B3LYP-D4/C-PCM predicts that the seventh transition state in the aqueous cleavage of the Si-N bond of Si(NH2)3-N(SiH3)2 (a cluster model of silicon nitride) by HF with H3PO4 (3 further explicit waters, etchant at 1 mol/L, its parts already together, associative path; at this point: Si-O breaks) has a r(Si–N_leaving) of 1.739 Å and a magnitude of the imaginary frequency ν‡ of 48 cm^-1.
r2SCAN+rVV10 predicts that a beryllium dopant on a zinc site in ZnTe has a net atomic charge of Be from Bader analysis, defect charge state 0 of 1.56 e.
harmonic transition-state theory on RPBE//rev-vdW-DF2 gives the reaction Mo(CH2CHCH2)Cp(CO)2* → MoCp(CO)2* + CH2CHCH2* on Mo(321) precovered with 1.8 (Cp) per nm² (lateral cell area: 1.67 nm²) (remark: the barrier may be far too high, as the path may not begin at the reactant's lowest pose; DFT didn't follow the whole path; may be too fast, as any rise to the separated fragments isn't counted) a log10(reaction probability per collision from the gas) at 300 °C, site blocking by the layer ignored of -0.2.
TASK on r2SCAN geometries gives GaSb:Se (F-43m, [Se] = 1.1×10²¹ cm⁻³, 6.25% of the Sb sublattice) (periodic dopant array, charge state q = 0, cell fixed to the undoped r2SCAN+rVV10 lattice, no SOC) (remark: the same calculation in HSE06 missed its lab check; the band is ill-defined at some k-points; the Fermi level is uncertain; the sampled k-points may miss some valleys) a Fermi energy referenced to the VBM of 1.438 eV and an upward shift of the absorption onset energy of 0.624 eV.
r2SCAN-D4//ωB97X-D3(BJ) gives gaseous NbCl5(py) (name: pentachloro(pyridine)niobium) (remark: not checked against measurements) a vertical ionization energy of 9.47 eV, an adiabatic ionisation potential (AIP) of 9.22 eV, a vertical electron affinity of 2.29 eV, an adiabatic electron affinity EA_ad of 2.64 eV and a vertical electron detachment energy of the anion of 2.76 eV.
r2SCAN+rVV10 gives the reaction Zn* + 2 Cl* + 2 pyridine(g) → Zn vacancy + ZnCl2(py)2(g) (py = pyridine) at a top Zn atom (originally bonded to 4 Cl) on (100) face of ZnCl₂ in the δ phase (A = 1.82 nm² per surface cell) (remark: not checked against measurements) a ΔE_rxn per atom removed (overall reaction) of 0.39 eV.
optB88-vdW//rev-vdW-DF2 gives the reaction AlCpI2* → AlI2* + (Cp)* on Al-terminated NiAl(100) (remark: this method puts whole depositions too far uphill; an adsorbate's ring lies on the surface, and has nearly left its metal; an adsorbate has partly split) a ΔE_rxn (species adsorbed separately) of -0.56 eV.
r2SCAN gives Pt on Si's site at the Frank partial of vacancy type in Si (Fd-3m) (Burgers vector 1/3⟨111⟩, line along ⟨110⟩, fault plane (111), core structure: 5/7 ring, with every atom fourfold, one defect per 15.4 Å of line) (remark: this method missed its lab check) a dislocation binding energy for a Fermi level 0.15 eV above the valence band maximum, positive if attractive of 1.50 eV and a dislocation binding energy for a Fermi level 0.54 eV above the valence band maximum, positive if attractive of 1.65 eV.
HSE06 predicts that B on Mg's site next to Ti on Mg's site in MgO (Fm-3m) (charge +1, spin 1, about C1 symmetry, nucleus: Mg with 5 O at 2.01 to 2.10 Å, 3.05 Å from the atom with the most spin) (remark: the isotropic part lacks core polarization) has a principal value of A(²⁵Mg) with the lowest magnitude of -0.36 MHz, a magnesium-25 hyperfine interaction along the principal axis of second-strongest coupling of -0.44 MHz and a largest-magnitude principal value of the ²⁵Mg hyperfine tensor of -1.29 MHz.
PBEsol on HSE06 geometries predicts that the boron–scandium complex (B_Al–Sc_Al) in AlN (charge -1, spin 1/2, about C1 symmetry, nucleus: Al with 4 N at 1.90 to 1.94 Å, 2.84 Å from the atom with the most spin) (remark: the isotropic part lacks core polarization) has an isotropic hyperfine parameter a for ²⁷Al of 31.4 MHz and a b(²⁷Al) = (A_∥ − A_iso)/2 of 6.44 MHz.
optB86b-vdW on r2SCAN geometries gives vacancy-mediated migration of indium in Ti₂AlN (#194) (occupying the Al lattice site, associated with a missing Al atom) (remark: not checked against measurements) a vacancy–solute binding energy, positive for attraction of 0.14 eV.
HSE06 on r2SCAN geometries predicts that an O atom (bonded to 3 In; 3.03 Å from the defect) at an O vacancy holding two H (charge 0; as two H on metals; the missing O was bonded to 2 In and 2 Ga; nearest metals Ga at 2.2 Å, Ga at 2.2 Å, In at 2.3 Å, In at 2.8 Å and In at 3.4 Å) in amorphous In-Ga oxide (In:Ga = 1:1) (remark: such values missed their lab check; a learned potential made the glass) has a C_Q(¹⁷O) of 5.12 MHz.
binary-encounter-Bethe (BEB) theory on G0W0 levels//ωB97X-D3(BJ) predicts that gaseous Mo(OH)3 (name: trihydroxomolybdenum) (remark: not checked against measurements) has a Maxwellian electron-impact ionization rate coefficient at T_e = 2 eV of 4.4e-16 m³/s, a Maxwellian electron-impact ionization rate coefficient at T_e = 3 eV of 3e-15 m³/s, a Maxwellian electron-impact ionization rate coefficient at T_e = 5 eV of 1.7e-14 m³/s and a Maxwellian electron-impact ionization rate coefficient at T_e = 10 eV of 8.3e-14 m³/s.
HSE06 on r2SCAN geometries gives 3C-SiC (F-43m) with Se on 1.56% of the C sites (7.6×10²⁰ cm⁻³) (periodic array of neutral dopants, at the undoped r2SCAN lattice, no spin-orbit coupling) (remark: not checked against measurements; the Fermi level is uncertain) a Fermi energy E_F above the conduction-band minimum (CBM) of 0.564 eV.
r2SCAN+rVV10 predicts that α-PbO2-type TiO2 with 4 P for Ti and 1 Ti vacancy in 16 formula units (lowest arrangement found, stress-free) (remark: this method missed its lab check; the rutile cell can't hold a distortion that may lower it; the α-PbO2-type cell is partly reconstructed; these methods wrongly put other TiO2 phases below rutile; the α-PbO2-type cell's phonons weren't tested) has a ΔE vs. rutile of -78.3 meV per formula unit.
r2SCAN predicts that lithium at an interstitial site in Ta (#136) (remark: not checked against measurements) has a dissolution energy of Li, referenced to bulk Li of 3.05 eV.
ωB97M-V//ωB97X-D3(BJ) predicts that the gas-phase ligand-exchange reaction PtF₆ + TiCl₄ → PtClF₅ + TiCl₃F (remark: not checked against measurements; strong spin-orbit coupling is left out) has an enthalpy change from reactants to products at 298 K of -106.5 kJ mol⁻¹, a Gibbs free energy change for the reaction at 100 °C and 1 bar of -117.6 kJ mol⁻¹, a Gibbs free energy change for the reaction at 200 °C and 1 bar of -120.7 kJ mol⁻¹, a Gibbs free energy change for the reaction at 300 °C and 1 bar of -123.9 kJ mol⁻¹ and a Gibbs free energy change for the reaction at 400 °C and 1 bar of -127.0 kJ mol⁻¹.
HSE06 gives Ga on Si's site near the interface of SiO2 on the polar faces of GaN (2.0 Å into the amorphous SiO2 from interface 2, the N face, (000-1), of GaN against SiO2, at a site bonded to 1 N + 3 O) (remark: one site in one model) a net magnetic moment (spin only) in charge state +1 of 0.00 μB, a nearest-neighbor distance of the Ga atom, to O, charge state +1 of 1.781 Å and a partial charge of the gallium atom from intrinsic atomic orbitals, charge state +1 of 1.13 e.
rev-vdW-DF2//r2SCAN+rVV10 gives the reaction O-H* + (O)2SiH2* → (O)3SiH* + H2 (later ligand exchange; following O-H* + SiH2Cl2 → O-SiH2Cl* + HCl and then O-H* + O-SiH2Cl* → (O)2SiH2* + HCl; the grafted Si is bonded to two O of the surface) on hydroxylated α-Al₂O₃(0001) (15.3 bridging OH nm⁻²) (lateral cell size 1.37 nm²) (remark: r2SCAN+rVV10 missed its lab check on barriers) an energy barrier of 1.23 eV and a reverse activation energy relative to the adsorbed products of 1.55 eV.
HSE06 on r2SCAN geometries gives an O atom (bonded to 1 Ga and 2 Zn; 3.54 Å from the defect) at an O vacancy (charge 0; the missing O was bonded to 4 Zn; nearest metals Zn at 1.6 Å, Zn at 1.7 Å, Zn at 1.9 Å, Zn at 2.4 Å and Zn at 3.1 Å) in amorphous Ga-Zn-O with Ga:Zn = 1:5 (remark: such values missed their lab check; a learned potential made the glass) a C_Q(¹⁷O) of 4.75 MHz.
r2SCAN predicts that polar orthorhombic (Pca21) HfO2 with C on 3.12% of the anion sites and compensating vacancies on 3.12% of the O sites (stress-free, Hf32C2O60 cell) has a mean strain-clamped static permittivity, electronic plus ionic of 23.2, a static dielectric constant for E ∥ a (long axis), clamped cell of 20.1, a constant-strain static dielectric constant, b-axis component of 25.1 and a low-frequency dielectric constant along [001], the polar axis, at constant strain of 24.5.
r2SCAN+rVV10//rev-vdW-DF2 predicts that the dissociation of adsorbed C₂H₄ into adsorbed CH₂CH and H on the Al/Ru-terminated RuAl(110) surface (remark: the same calculation in rev-vdW-DF2 missed its lab check; the slab's lower magnetic state isn't used) has an energy barrier for the surface reaction from the adsorbed initial state of 0.26 eV and an E_TS relative to the gas-phase reactant of -1.30 eV.
HSE06 predicts that a NH-decorated O vacancy near the interface of orthorhombic HfO₂(100) on an amorphous SiO₂ layer (0.7 Å beyond interface 1, inside orthorhombic HfO₂) (remark: one site in one model; a lower state of another sort isn't counted; not checked against measurements) has a passivation reaction energy (negative if exothermic) exchanging atoms with N2 molecules and H2 molecules (Fermi level at mid-gap of orthorhombic HfO2) of 0.18 eV and a passivation reaction energy (negative if exothermic) from NH3, releasing H2 (Fermi level at mid-gap of orthorhombic HfO2) of 1.29 eV.
PBEsol predicts that the band of the rock of CH3 bonded to N (the highest in wavenumber of 4 such; one mode per cell) at the reacting site after the step SiMe3(NMe2) → SiMe3* + NMe2* on uncovered (111) face of gold (A_cell = 1.2 nm²) (remark: not checked against measurements; the real surface's full reconstruction is left out; the product may have lower forms) has an infrared band strength per cell for out-of-plane polarisation of 0.3 km/mol.